magnesium sulfide MgS (space group P6₃mc), pressurized to 10 GPa by DFT-PBEsol → lowest optical phonon at the zone centre (negative if imaginary) 14.89 cm⁻¹, mean electronic relative permittivity 4.213, long-wavelength refractive index (mean over directions) 2.053, birefringence (extraordinary less ordinary index) 0.004; vs experiment: MgS (Fm-3m) at ambient pressure: refractive index 2.271 (at 589 nm, 298 K); MgS (rock salt, Fm-3m) at ambient pressure: electronic permittivity 5.1
potassium nitride KN₃ (space group P4/mmm) by HSE06@PBE → calculated smallest direct gap 4.822 eV
ZrTe4 (space group P4/mcc), on the lattice of TiTe4 by DFT-r2SCAN → mean distance to the nearest neighbour 2.876 Å, mean distance from the Zr site to its 8 nearest neighbours 2.981 Å
LaRu2B2 (space group I4/mmm) by DFT-r2SCAN → density 7.489 g/cm³, mean distance to the nearest neighbour 2.304 Å, lattice constant a 4.032 Å, lattice constant c 9.894 Å, mean distance from the B site to its 5 nearest neighbours 2.304 Å
SrSnF6 (space group R-3m) by HSE06+BSE → binding energy of the lowest direct exciton 1.908 eV, refractive index at 589 nm with excitons 1.575
LuZnGa₃ intermetallic (space group I4mm), cell parameters taken from LaZnGa₃ by DFT-r2SCAN → density of states within about 0.2 eV of the Fermi level 0.268 states/eV per atom, Drude plasma energy (mean over directions) 4.897 eV, Drude plasma energy (in the basal plane) 5.382 eV, resistivity times mean free path, ρλ (mean over directions) 18.91 10⁻¹⁶ Ω m², resistivity times mean free path, ρλ (in the basal plane) 16.68 10⁻¹⁶ Ω m², resistivity times mean free path, ρλ (along c) 25.80 10⁻¹⁶ Ω m²
cesium mercury antimonide CsHgSb (space group R3m) by DFT-PBEsol → density of states within about 0.2 eV of the Fermi level 0.065 states/eV per atom, shear modulus (Hill average) 5.64 GPa, Young's modulus (Hill average) 15.51 GPa, elastic constant C11 52.08 GPa, elastic constant C12 23.73 GPa, elastic constant C13 3.71 GPa
ordered Mg₀.₆Hg₀.₄Te (space group R3m) by SCAN0 → calculated band gap 1.81 eV
Ag3PS4 (space group P-43m), +0.5% biaxial strain in the (111) plane by DFT-HSE06 → lowest optical phonon at the zone centre (negative if imaginary) 14.79 cm⁻¹
ordered LiIn₀.₅Ga₀.₅O₂ (space group I4̄) by DFT-r2SCAN → hole mass (harmonic mean over directions) 1.060 m_e
calcium zinc oxide Ca₃ZnO₄ (space group I4/mmm) by DFT-PBEsol (remark: without LO-TO splitting) → highest zone-center phonon 448 cm⁻¹
CuCo2Al3 (space group P4/mmm) by PET-OMat-S (machine-learned potential) → formation energy -0.48 eV per atom
Ag1 Cu1 Ge1 Hg1 S4 (space group I4̄) by DFT-HSE06 → calculated band gap 1.12 eV
SrCaAuCu intermetallic (space group Amm2) by HSE12 → calculated band gap 0.00 eV
Ba2Ni2SnSbGe4 (space group Amm2) by mTASK → density of states within about 0.2 eV of the Fermi level 0.323 states/eV per atom
tin germanide Sn₃Ge₁₁ (space group R3m) by DFT-PBEsol → formation energy 0.04 eV per atom